Computed values

rutile SnO₂ (P4₂/mnm, #136), In(Sn)–Nb(Sn), charge +1, spin 1/2, about Cs symmetry, nucleus: Sn with 6 O at 2.05 to 2.11 Å, 4.9 Å from the atom with the most spin, mean of 2 alike; DD-PBE0 on HSE06 geometries (remark: the isotropic part lacks core polarization); a_iso(¹¹⁹Sn): 12.7 MHz; A_dip(¹¹⁹Sn) (A∥ = A_iso + 2A_dip): -0.64 MHz